DFT results

thorium nitride bromide in P4/nmm, ε$_{biax}$ = -1% in the (001) plane / r2SCAN+D3(BJ) / energy difference ΔE with respect to the unstrained lattice 1.829 meV/atom / average in-plane stress (σ$_{xx}$ + σ$_{yy}$)/2 (tensile > 0) -1.355 GPa
LaLu$_3$N$_2$Se$_2$F$_2$ in Cm, ε$_{biax}$ = +0.5% in the (010) plane / DFT (PBEsol) / energy difference ΔE with respect to the unstrained lattice 0.378 meV/atom / average in-plane stress (σ$_{xx}$ + σ$_{yy}$)/2 (tensile > 0) 0.636 GPa
InTe in R-3m, -0.8% biaxial strain in the (0001) plane / rev-vdW-DF2 / energy difference ΔE with respect to the unstrained lattice 1.032 meV/atom / average in-plane stress (σ$_{xx}$ + σ$_{yy}$)/2 (tensile > 0) -0.467 GPa
InAl$_2$GaAs$_2$Sb$_2$ in Pm, biaxially strained by +1.5% in the (010) plane, cell otherwise fixed / PET-OMAD-S (machine-learned potential) / energy difference ΔE with respect to the unstrained lattice 4.751 meV/atom / average in-plane stress (σ$_{xx}$ + σ$_{yy}$)/2 (tensile > 0) 1.817 GPa
niobium arsenide in I4$_1$md, ε$_{biax}$ = -2% in the (110) plane / HISS / energy difference ΔE with respect to the unstrained lattice 20.17 meV/atom / average in-plane stress (σ$_{xx}$ + σ$_{yy}$)/2 (tensile > 0) -9.874 GPa
HfTaPt$_{10}$ in C2/m, ε$_{biax}$ = -2% in the (001) plane / DFT (PBEsol) (remark: doubtful) / energy difference ΔE with respect to the unstrained lattice 13.19 meV/atom
Mg$_4$ZnS$_3$Se$_2$ in R3m, ε$_{biax}$ = -0.5% in the (0001) plane / PET-OMat-S (machine-learned potential) / energy difference ΔE with respect to the unstrained lattice 0.383 meV/atom / average in-plane stress (σ$_{xx}$ + σ$_{yy}$)/2 (tensile > 0) -0.509 GPa
tetragonal strontium hafnate in I4/mcm, ε$_{biax}$ = +4.5% in the (100) plane / r2SCAN meta-GGA / energy difference ΔE with respect to the unstrained lattice 54.38 meV/atom / average in-plane stress (σ$_{xx}$ + σ$_{yy}$)/2 (tensile > 0) 13.14 GPa
MgHgTe$_2$ in P$\bar{4}$m2, ε$_{biax}$ = -1% in the (001) plane / BLYP / energy difference ΔE with respect to the unstrained lattice 0.964 meV/atom / average in-plane stress (σ$_{xx}$ + σ$_{yy}$)/2 (tensile > 0) -0.406 GPa
CdAl$_2$SeTe$_3$ in P1, -1.5% uniaxial deformation along [010] / PET-OMat-S (machine-learned potential) / energy difference ΔE with respect to the unstrained lattice 0.641 meV/atom / stress along the uniaxial loading direction (positive for tension) -0.411 GPa
Ag$_8$CuNi in Cmmm, ε$_{biax}$ = +3% in the (001) plane / PET-OMAD-S (machine-learned potential) / energy difference ΔE with respect to the unstrained lattice 7.923 meV/atom / average in-plane stress (σ$_{xx}$ + σ$_{yy}$)/2 (tensile > 0) 2.425 GPa
wurtzite aluminum nitride, ε$_{biax}$ = -2.4% in the (10$\bar{1}$0) plane / PBEsol+D3(BJ) / energy difference ΔE with respect to the unstrained lattice 15.33 meV/atom / average in-plane stress (σ$_{xx}$ + σ$_{yy}$)/2 (tensile > 0) -9.779 GPa
Cu2Ga2STe3 in C2, +2% biaxial strain in the (001) plane, other dimensions held / r2SCAN meta-GGA / energy difference ΔE with respect to the unstrained lattice 8.331 meV/atom / average in-plane stress (σ$_{xx}$ + σ$_{yy}$)/2 (tensile > 0) 2.550 GPa
Rb$_2$Cu$_2$HfS$_4$ in C222, +3% uniaxial deformation along [001] / PET-MAD-S 1.6 (machine-learned potential) / energy difference ΔE with respect to the unstrained lattice 4.453 meV/atom / stress along the uniaxial loading direction (positive for tension) 1.945 GPa
BeHgZnS3 in Imm2, +0.75% biaxial strain in the (100) plane / r2SCAN+D4 / energy difference ΔE with respect to the unstrained lattice 1.003 meV/atom / average in-plane stress (σ$_{xx}$ + σ$_{yy}$)/2 (tensile > 0) 1.103 GPa
La$_2$SeF$_2$Cl$_2$ in R$\bar{3}$m, +2.4% uniaxial deformation along [1$\bar{1}$00] / PET-MAD-S 1.6+D3(BJ) (machine-learned potential) / energy difference ΔE with respect to the unstrained lattice 3.671 meV/atom / stress along the uniaxial loading direction (positive for tension) 2.130 GPa